Computed values

At the DFT-LDA level, a (110) film of GaAlN2 (~8 Å thick ({100} of the parent cubic lattice), outermost Al replaced by B) shows a density of states within about 0.2 eV of the Fermi energy of 0.112 states/eV per atom. According to DFT (PBE), MgZnSnSiO6 (space group R3) has a heat of formation of -2.08 eV atom⁻¹. According to DFT (PBE), YAuGe (space group Cmc21) (remark: doubtful) has a density of states within about 0.4 eV of the Fermi energy of 0.189 states/eV per atom. According to DFT (PBE), ZnSc2O4 spinel has a reciprocal of the direction-averaged inverse hole effective mass of 0.970 m0, a GH of 74.68 GPa, a Young's modulus (Voigt–Reuss–Hill average) of 191.8 GPa, an elastic tensor component C11 of 225.4 GPa, an elastic tensor component C12 of 109.2 GPa and an elastic tensor component C44 of 88.29 GPa. At the DFT (PBE) level, a (110) film of MoNi (slab thickness ca. 11 Å, Miller indices {100} referred to the underlying cubic lattice) shows a density of states within about 0.2 eV of the Fermi energy of 1.007 states/eV per atom. According to r2SCAN meta-GGA, a sheet of Ga8Se5Te2S has a mixing enthalpy ΔH_mix with respect to Ga8Se5S3 and Ga8Se5Te3 in the same 2D structure of 3.676 meV per atom. According to DFT (PBE), a (110) film of LuAuSn (roughly 7 Å in thickness, outermost Au sites occupied by Hg) has a mean distance to the closest neighbouring atom of 2.902 Å, a geometric thickness (center to center of the outermost atoms) of 5.410 Å and a nearest-neighbour separation between a substitutional atom and the host film of 2.918 Å. At the DFT-LDA level, a neutral tungsten-site vacancy (VW) (next to 3 Se and 3 Te) in W2Mo2SeTe7 (space group P3m1) (36 atoms per supercell) (remark: doubtful) shows a net magnetic moment of the simulation cell (spin only) of 0.004 μB.